Computed values

crystal  system  functional  remark  result
gas-phase protolysis MgCp2 + HCOOH → Mg(HCOO)Cp + CpH  -  transition-state theory with Eckart tunneling on ωB97M-V//ωB97X-D3(BJ)  this method missed its lab check on rates; overstated, as the saddle lies below the reactants  high-pressure-limit log₁₀(reaction efficiency per collision) at 100 °C -2.7; high-pressure-limit log₁₀(reaction efficiency per collision) at 200 °C -3.2; high-pressure-limit log₁₀(reaction efficiency per collision) at 300 °C -3.5; high-pressure-limit log₁₀(reaction efficiency per collision) at 400 °C -3.6
protonolysis reaction HfCl₂I₂(g) + HI(g) → HfClI₃(g) + HCl(g)  -  transition-state theory with Eckart tunneling on ωB97M-V//ωB97X-D3(BJ)  this method missed its lab check on rates  high-pressure-limit log₁₀(reaction efficiency per collision) at 100 °C -10.4; high-pressure-limit log₁₀(reaction efficiency per collision) at 200 °C -9.0; high-pressure-limit log₁₀(reaction efficiency per collision) at 300 °C -8.1; high-pressure-limit log₁₀(reaction efficiency per collision) at 400 °C -7.4
protonolysis reaction RuCl₃F(g) + HF(g) → RuCl₂F₂(g) + HCl(g)  -  transition-state theory with Eckart tunneling on ωB97M-V//ωB97X-D3(BJ)  this method missed its lab check on rates; a ground state's spin is unsure; needs a change of spin, so may be far slower; another path, which needs no crossing of spins, may set the rate  log10 of the reaction probability per collision (100 °C, quintet path, high-pressure limit) -8.6; log10 of the reaction probability per collision (200 °C, quintet path, high-pressure limit) -7.5; log10 of the reaction probability per collision (300 °C, quintet path, high-pressure limit) -6.8; log10 of the reaction probability per collision (400 °C, quintet path, high-pressure limit) -6.3
the gas-phase oxidative addition RhCl(CO)2 + PH3 → RhH(PH2)Cl(CO)2  -  transition-state theory with Eckart tunneling on ωB97M-V//ωB97X-D3(BJ)  this method missed its lab check on rates; overstated, as the saddle lies below the reactants; may be far slower at low pressure; the pair may be trapped as a complex  high-pressure-limit log₁₀(reaction efficiency per collision) at 100 °C -0.1; high-pressure-limit log₁₀(reaction efficiency per collision) at 200 °C -0.6; high-pressure-limit log₁₀(reaction efficiency per collision) at 300 °C -1.2; high-pressure-limit log₁₀(reaction efficiency per collision) at 400 °C -1.6
protonolysis reaction WOCl₄(g) + PH₃(g) → WO(PH₂)Cl₃(g) + HCl(g)  -  transition-state theory with Eckart tunneling on ωB97M-V//ωB97X-D3(BJ)  this method missed its lab check on rates  high-pressure-limit log₁₀(reaction efficiency per collision) at 100 °C -14.7; high-pressure-limit log₁₀(reaction efficiency per collision) at 200 °C -12.5; high-pressure-limit log₁₀(reaction efficiency per collision) at 300 °C -11.0; high-pressure-limit log₁₀(reaction efficiency per collision) at 400 °C -10.0
protonolysis reaction Sn(CH₃)I₃(g) + HI(g) → SnI₄(g) + CH₄(g)  -  transition-state theory with Eckart tunneling on ωB97M-V//ωB97X-D3(BJ)  this method missed its lab check on rates  high-pressure-limit log₁₀(reaction efficiency per collision) at 100 °C -24.9; high-pressure-limit log₁₀(reaction efficiency per collision) at 200 °C -20.7; high-pressure-limit log₁₀(reaction efficiency per collision) at 300 °C -17.9; high-pressure-limit log₁₀(reaction efficiency per collision) at 400 °C -15.9
homogeneous gas reaction in which Ir(CH₃)₃F₃ and Al(CH₃)₃ swap ligands to yield Ir(CH₃)₄F₂ and Al(CH₃)₂F  -  transition-state theory with Eckart tunneling on ωB97M-V//ωB97X-D3(BJ)  not checked against measurements; part of the path wasn't followed, so the barrier may be higher; overstated, as the saddle lies below the reactants; the pair may be trapped as a complex; strong spin-orbit coupling is left out  high-pressure-limit log₁₀(reaction efficiency per collision) at 100 °C 0.0; high-pressure-limit log₁₀(reaction efficiency per collision) at 200 °C 0.0; high-pressure-limit log₁₀(reaction efficiency per collision) at 300 °C -0.5; high-pressure-limit log₁₀(reaction efficiency per collision) at 400 °C -1.3
the gas-phase abstraction TaF5 + GeH3 → TaF4 + GeH3F  -  transition-state theory with Eckart tunneling on ωB97M-V//ωB97X-D3(BJ)  not checked against measurements; strong spin-orbit coupling is left out  high-pressure-limit log₁₀(reaction efficiency per collision) at 100 °C -9.5; high-pressure-limit log₁₀(reaction efficiency per collision) at 200 °C -8.3; high-pressure-limit log₁₀(reaction efficiency per collision) at 300 °C -7.6; high-pressure-limit log₁₀(reaction efficiency per collision) at 400 °C -7.0
the gas-phase silylation GeH4 + Si2Cl6 → GeH3SiCl3 + SiHCl3  -  transition-state theory with Eckart tunneling on ωB97M-V//ωB97X-D3(BJ)  not checked against measurements  high-pressure-limit log₁₀(reaction efficiency per collision) at 100 °C -42.3; high-pressure-limit log₁₀(reaction efficiency per collision) at 200 °C -34.2; high-pressure-limit log₁₀(reaction efficiency per collision) at 300 °C -28.8; high-pressure-limit log₁₀(reaction efficiency per collision) at 400 °C -25.1
vapor-phase protolysis AlH(CH₃)₂ + CH₃C(O)OH -> AlH(CH₃C(O)O)(CH₃) + CH₄  -  transition-state theory with Eckart tunneling on ωB97M-V//ωB97X-D3(BJ)  this method missed its lab check on rates; in ωB97M-V at 300 °C it's limited by collisions, so only an upper bound; overstated, as the saddle lies below the reactants  high-pressure-limit log₁₀(reaction efficiency per collision) at 100 °C 0.0; high-pressure-limit log₁₀(reaction efficiency per collision) at 200 °C 0.0; high-pressure-limit log₁₀(reaction efficiency per collision) at 300 °C 0.0; high-pressure-limit log₁₀(reaction efficiency per collision) at 400 °C -0.3
vapor-phase exchange reaction of MoI₄ with SiH₃N(CH₃)₂ yielding Mo(N(CH₃)₂)I3 and SiH₃I  -  transition-state theory with Eckart tunneling on ωB97M-V//ωB97X-D3(BJ)  not checked against measurements  high-pressure-limit log₁₀(reaction efficiency per collision) at 100 °C -9.5; high-pressure-limit log₁₀(reaction efficiency per collision) at 200 °C -8.8; high-pressure-limit log₁₀(reaction efficiency per collision) at 300 °C -8.4; high-pressure-limit log₁₀(reaction efficiency per collision) at 400 °C -8.0
gas-phase abstraction reaction Al(CH₃CH(CH₃)O)(CH₃)₂ + F → Al(CH₃C(CH₃)O)(CH₃)₂ + HF  -  transition-state theory with Eckart tunneling on ωB97M-V//ωB97X-D3(BJ)  in ωB97M-V at 300 °C it's limited by collisions, so only an upper bound; overstated, as the saddle lies below the reactants; the pair may be trapped as a complex  high-pressure-limit log₁₀(reaction efficiency per collision) at 100 °C 0.0; high-pressure-limit log₁₀(reaction efficiency per collision) at 200 °C 0.0; high-pressure-limit log₁₀(reaction efficiency per collision) at 300 °C 0.0; high-pressure-limit log₁₀(reaction efficiency per collision) at 400 °C 0.0
the gas-phase protolysis TaH3Cp2 + CH3C(O)OH → TaH2(CH3C(O)O)Cp2 + H2  -  transition-state theory with Eckart tunneling on ωB97M-V//ωB97X-D3(BJ)  this method missed its lab check on rates; part of the path wasn't followed, so the barrier may be higher  high-pressure-limit log₁₀(reaction efficiency per collision) at 100 °C -17.7; high-pressure-limit log₁₀(reaction efficiency per collision) at 200 °C -15.1; high-pressure-limit log₁₀(reaction efficiency per collision) at 300 °C -13.5; high-pressure-limit log₁₀(reaction efficiency per collision) at 400 °C -12.3
gas-phase protolysis Co(EtCp)2 + HCOOH → Co(EtCp)(HCOO) + EtCpH  EtCpH: 1-ethylcyclopentadiene  transition-state theory with Eckart tunneling on ωB97M-V//ωB97X-D3(BJ)  this method missed its lab check on rates; needs a change of spin, so may be far slower; another path, which needs no crossing of spins, may set the rate  log10(k∞/k_coll) at 100 °C, quartet path -10.9; log10(k∞/k_coll) at 200 °C, quartet path -9.7; log10(k∞/k_coll) at 300 °C, quartet path -8.9; log10(k∞/k_coll) at 400 °C, quartet path -8.3
protonolysis reaction BBr₃(g) + H₂O₂(g) → BBr₂OOH(g) + HBr(g)  -  transition-state theory with Eckart tunneling on ωB97M-V//ωB97X-D3(BJ)  this method missed its lab check on rates  high-pressure-limit log₁₀(reaction efficiency per collision) at 100 °C -9.8; high-pressure-limit log₁₀(reaction efficiency per collision) at 200 °C -8.8; high-pressure-limit log₁₀(reaction efficiency per collision) at 300 °C -8.1; high-pressure-limit log₁₀(reaction efficiency per collision) at 400 °C -7.6
gas-phase protolysis TaH3Cp2 + HCOOH → TaH3(HCOO)Cp + CpH  -  transition-state theory with Eckart tunneling on ωB97M-V//ωB97X-D3(BJ)  this method missed its lab check on rates; part of the path wasn't followed, so the barrier may be higher  high-pressure-limit log₁₀(reaction efficiency per collision) at 100 °C -26.0; high-pressure-limit log₁₀(reaction efficiency per collision) at 200 °C -21.5; high-pressure-limit log₁₀(reaction efficiency per collision) at 300 °C -18.6; high-pressure-limit log₁₀(reaction efficiency per collision) at 400 °C -16.5
the gas-phase abstraction Rh(EtCp)(CO)2 + Br → Rh(cyclo[C(CHCH3)CHCHCHCH])(CO)2 + HBr  -  transition-state theory with Eckart tunneling on ωB97M-V//ωB97X-D3(BJ)  not checked against measurements; the pair may be trapped as a complex  high-pressure-limit log₁₀(reaction efficiency per collision) at 100 °C -3.2; high-pressure-limit log₁₀(reaction efficiency per collision) at 200 °C -3.1; high-pressure-limit log₁₀(reaction efficiency per collision) at 300 °C -3.0; high-pressure-limit log₁₀(reaction efficiency per collision) at 400 °C -2.9
vapor-phase exchange reaction of MoF₅ with SiH₃N(CH₃)₂ yielding Mo(N(CH₃)₂)F₄ and SiH₃F  -  transition-state theory with Eckart tunneling on ωB97M-V//ωB97X-D3(BJ) (ωB97X-V for some structures)  not checked against measurements; overstated, as the saddle lies below the reactants  high-pressure-limit log₁₀(reaction efficiency per collision) at 100 °C 0.0; high-pressure-limit log₁₀(reaction efficiency per collision) at 200 °C -0.6; high-pressure-limit log₁₀(reaction efficiency per collision) at 300 °C -1.6; high-pressure-limit log₁₀(reaction efficiency per collision) at 400 °C -2.3
gas-phase protolysis Pt(acac)2 + (CH3)2NNH2 → Pt(CH3N(CH3)NH)(acac) + Hacac  Hacac: acetylacetone (enol), acac: acetylacetonate  transition-state theory with Eckart tunneling on ωB97M-V//ωB97X-D3(BJ)  this method missed its lab check on rates; part of the path wasn't followed, so the barrier may be higher  high-pressure-limit log₁₀(reaction efficiency per collision) at 100 °C -18.5; high-pressure-limit log₁₀(reaction efficiency per collision) at 200 °C -15.8; high-pressure-limit log₁₀(reaction efficiency per collision) at 300 °C -14.1; high-pressure-limit log₁₀(reaction efficiency per collision) at 400 °C -12.9
homogeneous gas reaction in which VCl₄ and SiH₂Cl₂ swap ligands to yield VHCl₃ and SiHCl₃  -  transition-state theory with Eckart tunneling on ωB97M-V//ωB97X-D3(BJ)  not checked against measurements  high-pressure-limit log₁₀(reaction efficiency per collision) at 100 °C -19.1; high-pressure-limit log₁₀(reaction efficiency per collision) at 200 °C -16.2; high-pressure-limit log₁₀(reaction efficiency per collision) at 300 °C -14.3; high-pressure-limit log₁₀(reaction efficiency per collision) at 400 °C -12.9
gas-phase protolysis Rh(hfac)(CO)2 + (CH3)2NNH2 → Rh(CH3N(CH3)NH)(CO)2 + Hhfac  Hhfac: hexafluoroacetylacetone (enol), hfac: hexafluoroacetylacetonate  transition-state theory with Eckart tunneling on ωB97M-V//ωB97X-D3(BJ)  this method missed its lab check on rates; a lower saddle may exist; one step's saddle wasn't found in DFT  high-pressure-limit log₁₀(reaction efficiency per collision) at 100 °C -12.3; high-pressure-limit log₁₀(reaction efficiency per collision) at 200 °C -11.1; high-pressure-limit log₁₀(reaction efficiency per collision) at 300 °C -10.3; high-pressure-limit log₁₀(reaction efficiency per collision) at 400 °C -9.7
gas-phase ligand exchange Nb((CH3)3CN)(N(CH3)2)3 + BCl3 → Nb((CH3)3CN)(N(CH3)2)2Cl + BCl2N(CH3)2  -  transition-state theory with Eckart tunneling on ωB97M-V//ωB97X-D3(BJ)  not checked against measurements; in ωB97M-V at 300 °C it's limited by collisions, so only an upper bound; overstated, as the saddle lies below the reactants  high-pressure-limit log₁₀(reaction efficiency per collision) at 100 °C 0.0; high-pressure-limit log₁₀(reaction efficiency per collision) at 200 °C 0.0; high-pressure-limit log₁₀(reaction efficiency per collision) at 300 °C 0.0; high-pressure-limit log₁₀(reaction efficiency per collision) at 400 °C 0.0
homogeneous gas reaction in which SiH₃N(CH₃)₂ and TiCl₄ swap ligands to yield SiH₂ClN(CH₃)₂ and TiHCl₃  -  transition-state theory with Eckart tunneling on ωB97M-V//ωB97X-D3(BJ)  not checked against measurements  high-pressure-limit log₁₀(reaction efficiency per collision) at 100 °C -13.7; high-pressure-limit log₁₀(reaction efficiency per collision) at 200 °C -12.2; high-pressure-limit log₁₀(reaction efficiency per collision) at 300 °C -11.3; high-pressure-limit log₁₀(reaction efficiency per collision) at 400 °C -10.6
gas-phase reaction Sb(N(CH₃)₂)3 + BH₃ → SbH(N(CH₃)₂)2 + BH₂N(CH₃)₂  -  transition-state theory with Eckart tunneling on ωB97M-V//ωB97X-D3(BJ)  not checked against measurements; in ωB97M-V at 300 °C it's limited by collisions, so only an upper bound; overstated, as the saddle lies below the reactants  high-pressure-limit log₁₀(reaction efficiency per collision) at 100 °C 0.0; high-pressure-limit log₁₀(reaction efficiency per collision) at 200 °C 0.0; high-pressure-limit log₁₀(reaction efficiency per collision) at 300 °C 0.0; high-pressure-limit log₁₀(reaction efficiency per collision) at 400 °C 0.0